Computed values

B3LYP-D4/C-PCM with no outer waters predicts that the uncharged aqueous species [Mn(C3H2O4)(H2O)4] (octahedral, sextet, ligand bound by 2 carboxyl O; ligand, in any protonation state: malonate) has a distance from the most positive H to its bonded O atom of 0.971 angstrom, a zero-point vibrational energy (ZPVE) of 392.2 kJ/mol and a manganese coordination number (CN) of 6.
B3LYP-D4/C-PCM with no outer waters predicts that the uncharged aqueous species [NiF(OH)(H2O)4] (octahedral, spin multiplicity 3) has a distance from the most positive H to its bonded O atom of 0.971 angstrom, a zero-point vibrational energy (ZPVE) of 290.0 kJ/mol and a nickel coordination number (CN) of 6.
B3LYP-D4/C-PCM with no outer waters predicts that [Ti(OH)3(H2O)3]⁺ in aqueous solution (S = 0 state in a distorted octahedral environment) has a distance from the most positive H to its bonded O atom of 0.971 angstrom, a zero-point vibrational energy (ZPVE) of 292.2 kJ/mol and a titanium coordination number (CN) of 6.
B3LYP-D4/C-PCM with no outer waters gives [Cr(NH3)5(H2O)]3+ (solvent: water) (spin-3/2 octahedral complex) a distance from the most positive H to its bonded O atom of 0.973 angstrom, a zero-point vibrational energy (ZPVE) of 579.8 kJ/mol and a chromium coordination number (CN) of 6.
B3LYP-D4/C-PCM with no outer waters gives [Cr(C2O4)(H2O)4]⁺ in aqueous solution (octahedral, quartet, ligand bound by 2 carboxyl O; ligand, in any protonation state: oxalate) a distance from the most positive H to its bonded O atom of 0.973 angstrom, a zero-point vibrational energy (ZPVE) of 336.5 kJ/mol and a chromium coordination number (CN) of 6.
B3LYP-D4/C-PCM with no outer waters gives [Cu(C5H7O2)(H2O)4]⁺ in aqueous solution (octahedral, doublet, ligand bound by 2 carbonyl O; ligand, in any protonation state: acetylacetonate) a distance from the most positive H to its bonded O atom of 0.972 angstrom, a zero-point vibrational energy (ZPVE) of 544.1 kJ/mol and a copper coordination number (CN) of 6.
B3LYP-D4/C-PCM with no outer waters predicts that the uncharged aqueous species [MoO2(C2H3O3)(OH)(H2O)] (distorted octahedral, singlet, ligand bound by 1 alcohol OH and 1 carboxyl O, protonated at coordinated alcohol O; ligand, in any protonation state: glycolate) has a distance from the most positive H to its bonded O atom of 0.972 angstrom, a zero-point vibrational energy (ZPVE) of 265.3 kJ/mol and a molybdenum coordination number (CN) of 6.
B3LYP-D4/C-PCM with no outer waters gives the aqueous species SbOF2(OH)3²⁻ (six-coordinate octahedral, total spin 0) a distance from the most positive H to its bonded O atom of 0.971 angstrom, a zero-point vibrational energy (ZPVE) of 118.2 kJ/mol and an antimony coordination number (CN) of 6.
B3LYP-D4/C-PCM with no outer waters gives aqueous [SnF4(OH)2]²⁻ (octahedral, singlet) a distance from the most positive H to its bonded O atom of 0.969 angstrom, a zero-point vibrational energy (ZPVE) of 84.4 kJ/mol and a tin coordination number (CN) of 6.
B3LYP-D4/C-PCM with no outer waters gives HSO3⁻(aq) (singlet, protonated at O; ligand, in any protonation state: sulfite) a distance from the most positive H to its bonded O atom of 0.974 angstrom and a zero-point vibrational energy (ZPVE) of 53.7 kJ/mol.
B3LYP-D4/C-PCM with no outer waters gives the aqueous species YF5(H2O)²⁻ (six-coordinate octahedral, total spin 0) a distance from the most positive H to its bonded O atom of 0.971 angstrom, a zero-point vibrational energy (ZPVE) of 77.8 kJ/mol and an yttrium coordination number (CN) of 6.
B3LYP-D4/C-PCM with no outer waters predicts that the uncharged aqueous species [La(C6H5O7)(H2O)6] (tricapped trigonal prismatic, singlet, ligand bound by 3 carboxyl O, protonated at alcohol O; ligand, in any protonation state: citrate) has a distance from the most positive H to its bonded O atom of 0.970 angstrom, a zero-point vibrational energy (ZPVE) of 684.3 kJ/mol and a lanthanum coordination number (CN) of 9.
B3LYP-D4/C-PCM with no outer waters predicts that [MoOCl2(OH)2(H2O)]⁻ dissolved in water (spin doublet, distorted octahedral coordination) has a distance from the most positive H to its bonded O atom of 0.971 angstrom, a zero-point vibrational energy (ZPVE) of 147.3 kJ/mol and a molybdenum coordination number (CN) of 6.
B3LYP-D4/C-PCM with no outer waters predicts that [Co(HO2)(H2O)5]⁺ in aqueous solution (octahedral, quartet, ligand bound by 1 O, protonated at O; ligand, in any protonation state: peroxide) has a distance from the most positive H to its bonded O atom of 0.971 angstrom, a zero-point vibrational energy (ZPVE) of 364.1 kJ/mol and a cobalt coordination number (CN) of 6.
B3LYP-D4/C-PCM with no outer waters predicts that the uncharged aqueous species [CrO(O2)2(H2O)] (roughly pentagonal pyramidal, singlet, ligand bound by 4 O; ligand, in any protonation state: peroxide) has a distance from the most positive H to its bonded O atom of 0.975 angstrom, a zero-point vibrational energy (ZPVE) of 110.2 kJ/mol and a chromium coordination number (CN) of 6.
B3LYP-D4/C-PCM with no outer waters predicts that [Al(SO4)2(H2O)4]⁻ dissolved in water (octahedral, singlet, ligand bound by 2 sulfuryl O; ligand, in any protonation state: sulfate) has a distance from the most positive H to its bonded O atom of 0.971 angstrom, a zero-point vibrational energy (ZPVE) of 366.4 kJ/mol and an aluminum coordination number (CN) of 6.
B3LYP-D4/C-PCM with no outer waters predicts that the aqueous species NiF3(OH)(H2O)2²⁻ (distorted octahedral, triplet) (remark: a species may have a lower form) has a distance from the most positive H to its bonded O atom of 0.969 angstrom, a zero-point vibrational energy (ZPVE) of 169.9 kJ/mol and a nickel coordination number (CN) of 6.
B3LYP-D4/C-PCM with no outer waters gives the uncharged aqueous species [CeF3(H2O)3] (spin doublet, distorted octahedral coordination) a distance from the most positive H to its bonded O atom of 0.971 angstrom, a zero-point vibrational energy (ZPVE) of 189.9 kJ/mol and a cerium coordination number (CN) of 6.
B3LYP-D4/C-PCM with no outer waters gives [In(C2H7NO)2(H2O)2]3+ (solvent: water) (distorted octahedral, singlet, ligand bound by 2 alcohol OH and 2 amine N, protonated at coordinated alcohol O ×2; ligand, in any protonation state: ethanolamine) a distance from the most positive H to its bonded O atom of 0.974 angstrom, a zero-point vibrational energy (ZPVE) of 664.1 kJ/mol and an indium coordination number (CN) of 6.
B3LYP-D4/C-PCM with no outer waters predicts that [InF(OH)(H2O)4]⁺ in aqueous solution (six-coordinate octahedral, total spin 0) has a distance from the most positive H to its bonded O atom of 0.973 angstrom, a zero-point vibrational energy (ZPVE) of 293.5 kJ/mol and an indium coordination number (CN) of 6.
B3LYP-D4/C-PCM with no outer waters gives the uncharged aqueous species [Fe(C3H2O4)(OH)(H2O)3] (octahedral, sextet, ligand bound by 2 carboxyl O; ligand, in any protonation state: malonate) a distance from the most positive H to its bonded O atom of 0.972 angstrom, a zero-point vibrational energy (ZPVE) of 368.3 kJ/mol and an iron coordination number (CN) of 6.
B3LYP-D4/C-PCM with no outer waters gives aqueous [Ga(NH3)(H2O)5]³⁺ (octahedral, singlet) a distance from the most positive H to its bonded O atom of 0.974 angstrom, a zero-point vibrational energy (ZPVE) of 436.4 kJ/mol and a gallium coordination number (CN) of 6.
B3LYP-D4/C-PCM with no outer waters gives aqueous [Ta(O2)(OH)4(H2O)]⁻ (distorted pentagonal bipyramidal, singlet, ligand bound by 2 O; ligand, in any protonation state: peroxide) a distance from the most positive H to its bonded O atom of 0.972 angstrom, a zero-point vibrational energy (ZPVE) of 213.4 kJ/mol and a tantalum coordination number (CN) of 7.
B3LYP-D4/C-PCM with no outer waters gives aqueous [Cu(CHN4)(H2O)4]⁺ (square pyramidal, doublet, ligand bound by 1 ring N; ligand, in any protonation state: tetrazolate) a distance from the most positive H to its bonded O atom of 0.973 angstrom, a zero-point vibrational energy (ZPVE) of 357.3 kJ/mol and a copper coordination number (CN) of 5.
B3LYP-D4/C-PCM with no outer waters predicts that aqueous [Fe(C2F3O2)(H2O)5]²⁺ (octahedral, sextet, ligand bound by 1 carboxyl O; ligand, in any protonation state: trifluoroacetate) has a distance from the most positive H to its bonded O atom of 0.974 angstrom, a zero-point vibrational energy (ZPVE) of 399.4 kJ/mol and an iron coordination number (CN) of 6.
B3LYP-D4/C-PCM with no outer waters predicts that aqueous [In(C3H2O4)(OH)(H2O)3] (octahedral, singlet, ligand bound by 2 carboxyl O; ligand, in any protonation state: malonate) has a distance from the most positive H to its bonded O atom of 0.973 angstrom, a zero-point vibrational energy (ZPVE) of 366.4 kJ/mol and an indium coordination number (CN) of 6.
B3LYP-D4/C-PCM with no outer waters gives [VO2(H2PO4)(OH)]⁻ dissolved in water (tetrahedral, singlet, ligand bound by 1 phosphoryl O, protonated at phosphoryl O ×2; ligand, in any protonation state: phosphate) a distance from the most positive H to its bonded O atom of 0.973 angstrom, a zero-point vibrational energy (ZPVE) of 152.2 kJ/mol and a vanadium coordination number (CN) of 4.
B3LYP-D4/C-PCM with no outer waters gives aqueous-phase [Zr(NO3)(OH)(H2O)5]2+ (dodecahedral, singlet, ligand bound by 2 O; ligand, in any protonation state: nitrate) a distance from the most positive H to its bonded O atom of 0.973 angstrom, a zero-point vibrational energy (ZPVE) of 403.5 kJ/mol and a zirconium coordination number (CN) of 8.
B3LYP-D4/C-PCM with no outer waters predicts that aqueous [Ru(C2H4N4)(OH)(H2O)4]²⁺ (octahedral, doublet, ligand bound by 1 ring N, protonated at ring N; ligand, in any protonation state: 3-amino-1,2,4-triazole) has a distance from the most positive H to its bonded O atom of 0.973 angstrom, a zero-point vibrational energy (ZPVE) of 510.5 kJ/mol and a ruthenium coordination number (CN) of 6.
B3LYP-D4/C-PCM with no outer waters predicts that aqueous [Hg(NO3)(H2O)5]⁺ (octahedral, singlet, ligand bound by 1 O; ligand, in any protonation state: nitrate) has a distance from the most positive H to its bonded O atom of 0.972 angstrom, a zero-point vibrational energy (ZPVE) of 358.2 kJ/mol and a mercury coordination number (CN) of 6.
B3LYP-D4/C-PCM with no outer waters predicts that [Cu(C6H15NO3)(H2O)]⁺ in aqueous solution (roughly tetrahedral, singlet, ligand bound by 2 alcohol OH and 1 amine N, protonated at alcohol O and coordinated alcohol O ×2; ligand, in any protonation state: triethanolamine) has a distance from the most positive H to its bonded O atom of 0.970 angstrom, a zero-point vibrational energy (ZPVE) of 651.2 kJ/mol and a copper coordination number (CN) of 4.